r²SCAN+rVV10 run on Si(111), with one OH on each top Si atom, band of the torsion of OH bonded to Si (mixed with the Mo-Cl stretch of Cl bonded to Mo; the lower in wavenumber of 2 such; one mode per cell) at the reacting site after the step O-H* + MoO2Cl2 → O-MoO2Cl* + HCl, 1.2 nm² cell (remark: an idealized termination; the product may have lower forms) finished: harmonic frequency = 446 1/cm
HSE06-D3(BJ) on r²SCAN+rVV10 geometries run on bilayer of ZrSSe (S-Zr-Se from the bottom) on GaSe midway between AbbA BcA and AbbA CaB stacking, stacking written from the bottom layer up, anion sites capitalized, lattice mismatch fully accommodated by strain (remark: not checked against measurements) finished: electrostatic potential step Δφ across the slab (vacuum above minus below) = -76.0 mV
r²SCAN ΔSCF on r²SCAN+rVV10 geometries run on amorphous Al₂O₃ surface at a coverage of 7.2 OH per nm², F atom (in ClF; bonded to Cl) of reacted ClF3 (split into ClFO (with O from the slab, with no bond to the surface) and 2 × F (on Al)), adsorbed at an areal density of 0.90/nm² (remark: not checked against measurements; one small patch, and a learned potential made the glass; the surface is metastable, as it has a lower form; other products may be lower) finished: ΔEIS(F 1s) relative to F bonded to Cl in gaseous ClF₃, averaged over 3 such F atoms = -0.55 eV
DD-PBE0 on HSE06 geometries run on monoclinic HfO₂, Si-Mg pair (Si_Hf–Mg_Hf), charge -1, spin 1/2, about C1 symmetry, nucleus: Hf with 7 O at 2.00 to 2.26 Å, 2.2 Å from the atom with the most spin (remark: this charge is never the stable one; the isotropic part lacks core polarization) finished: ¹⁷⁷Hf Fermi contact hyperfine interaction = -20.3 MHz, dipolar ¹⁷⁷Hf hyperfine coupling constant T (A∥ = a_iso + 2T) = -0.64 MHz
LAK on r²SCAN geometries run on amorphous phase of In-Ga-Zn-O with 2:1:1 cation stoichiometry, Ga atom (bonded to 4 O; 3.12 Å from the defect) at interstitial H (charge -1; as H on metal; nearest metals In at 1.8 Å, In at 2.1 Å, In at 2.8 Å, Ga at 3.1 Å and In at 3.2 Å) (remark: such values missed their lab check; a learned potential made the glass; usually not the lowest form at this charge) finished: NQCC C_Q for Ga-71 = 15.8 MHz
r2SCAN run on rhombohedral perovskite AlLaO₃, vacancy-Si pair (Va_Al–Si_Al), charge -2, C1 symmetry, local vibrational mode: the only one (remark: may lie within the host's longitudinal optical band) finished: fraction of the mode's kinetic energy localized on the defect's Si atom = 0.14, normalized kinetic energy distribution (KED) weight in the mode for a neighboring O atom 1.72 Å away from the defect's Si = 0.13, fraction of the mode's kinetic energy on a nearby O atom (largest contribution among 5 such atoms) = 0.10, squared amplitude of the normalised mass-weighted eigenvector on a nearby O atom (2nd largest value among 5 such atoms) = 0.09, fraction of the mode's kinetic energy on a nearby O atom (3rd largest contribution among 5 such atoms) = 0.08, modal KE fraction (nearby O, 4th highest value of 5) = 0.08
PBEsol on HSE06 geometries run on ZrO₂/SiO₂/Si(001), O vacancy (charge 0; 0.1 Å into the amorphous SiO2 from the Si/SiO2 interface at the channel's upper face; nearest its centre are Si at 1.3 Å, Si at 1.3 Å and O at 2.2 Å) in a stack (remark: atoms' shifts narrowly missed their lab check; one small model of the interface) finished: defect-induced Si 2p XPS binding energy shift in the initial-state approximation, averaged over 2 atoms located 1.3 Å from the center of the defect = -0.17 eV, O 1s ΔBE due to the defect (initial state, single atom, r = 2.2 Å from the defect centre) = 0.12 eV, O 1s ΔBE due to the defect (initial state, single atom, r = 2.3 Å from the defect centre) = 0.11 eV, defect-induced Si 2p XPS binding energy shift in the initial-state approximation, averaged over 2 atoms located 3.1 Å from the center of the defect = 0.08 eV, defect-induced Si 2p XPS binding energy shift in the initial-state approximation, averaged over 2 atoms located 3.2 Å from the center of the defect = 0.11 eV, Si 2p ΔBE due to the defect (initial state, single atom, r = 3.5 Å from the defect centre) = 0.04 eV
RPBE + defect scattering theory run on RhSi [Pnma], single additional P atom, kick-out configuration on an Si site (remark: not checked against measurements; only the initial slope, as a whole at.% may add far less; less reliable, as a host atom has left its site; may depend on the cell's size; probably only metastable against splitting into two defects; may not be converged with the cell's size) finished: Tr(Δρ0)/(3c) (c → 0) = 221 μΩ cm per at.%
PBEsol ΔSCF on r²SCAN+rVV10 geometries run on hydroxyl-covered monoclinic ZrO₂(1̄11) with a bridging OH density of 4.5 × 10¹⁴ cm⁻², C atom (bonded to 3 F and C; one of 2 alike) of intact adsorbed hexafluoroacetylacetone (enol), adsorbed at an areal density of 0.75/nm² (remark: not checked against measurements; at best metastable, as a reacted form is lower; a bond of the surface opens) finished: C 1s core-level shift relative to C bonded to 3 F and C in gas-phase Hhfac, averaged over 2 such atoms = -2.07 eV
ωB97M-V/C-PCM//B3LYP-D4 run on aqueous-phase reaction of OH⁻ and N(CH₃)₄⁺ with the silicon cluster model SiH₂F-SiH₃ that breaks the Si–Si bond, microsolvated by 3 additional H2O, c(preassociated etchant) = 1 mol/L, associative path (remark: this method missed its lab check) finished: G_rel of the reactant complex (RC) at 25 °C, with the infinitely separated reactants set to zero = 31.7 kJ mol⁻¹, relative Gibbs energy of the intermediate adduct (25 °C, separated reactants taken as zero) = -32.7 kJ mol⁻¹, Gibbs free energy of TS2 (Si–Si cleavage and H transfer) relative to the separated reactants at 25 °C = -12.0 kJ mol⁻¹, relative Gibbs energy of the post-reaction complex (25 °C, separated reactants as zero) = -138.8 kJ mol⁻¹
optB88-vdW//rev-vdW-DF2 run on elementary step Ir(acac)3* → Ir(CH₃C(O)CC(CH₃)O)(acac)2* + H* on Ir(211) with 5.5 O nm⁻² preadsorbed, 1.82 nm² cell, acac: acetylacetonate (remark: the same calculation in rev-vdW-DF2 missed its lab check on clean surfaces' barriers; the layer rearranges into a higher form than its reference, and a lower one may exist; the search may have missed a lower arrangement of the layer; any barrier to entering the layer is left out) finished: transition-state energy relative to the gas-phase reactant = -1.02 eV
HSE06 on r²SCAN geometries run on amorphous phase of In-Ga-Zn-O with 1:1:4 cation stoichiometry, O atom (bonded to 2 In and 2 Zn; 3.05 Å from the defect) (the higher in coupling of 2 such) at an O vacancy holding one H (charge -1; as H on metal; the missing O was bonded to 1 In, 1 Ga and 2 Zn; nearest metals Ga at 1.9 Å, Zn at 2.1 Å, In at 2.4 Å, Zn at 2.6 Å and In at 3.3 Å) (remark: such values missed their lab check; a learned potential made the glass; it may ionize in a larger cell; metals trap two of the electrons, and in HSE06 such forms are almost never as stable as charge +1) finished: nuclear quadrupole coupling constant C_Q of ¹⁷O = 2.48 MHz
r²SCAN + T-matrix and Boltzmann transport run on cubic diamond (C), Na interstitial defect (Naᵢ), defects of charge -1 at 1 × 10²⁰ cm⁻³, no scattering by free electrons or holes (remark: this method missed its lab check on dopants that give free carriers) finished: reduction in lattice thermal conductivity at 300 K = 80 %, increase in thermal resistivity at 300 K = 1.7 m K/kW
PW6B95-D3(BJ)//ωB97X-D3(BJ) run on the gas-phase insertion ZrCl4 + SiHCl → Zr(SiHCl2)Cl3 (remark: the same calculation in ωB97M-V missed its lab check on transition metals' reaction enthalpies; the bond is only partly broken in the product) finished: ΔrH(298 K) = -98.3 kJ mol⁻¹
G0W0@ωB97X-D3(BJ)//ωB97X-D3(BJ) run on gaseous Zn(SH)2, name: bis(sulfanyl)zinc finished: negative of the energy of occupied level 1 relative to vacuum, counted from the highest, degenerate levels grouped = 9.9 eV
r²SCAN+rVV10 run on non-crystalline CaMgSi₂O₆, one Ar atom, at one cell's bottleneck, in a ring of 2 Ca, 3 Si and 5 O atoms, centred 1.09 Å from the nearest atom of the undisturbed glass, closest contact Ar to O 2.67 Å, at the transition state (remark: a learned potential made the glass; bonds of the glass change; a lower path may be missing) finished: highest harmonic frequency of the guest (host atoms fixed) = 240 1/cm, 2nd highest harmonic vibrational wavenumber of the guest in the rigid glass = 210 1/cm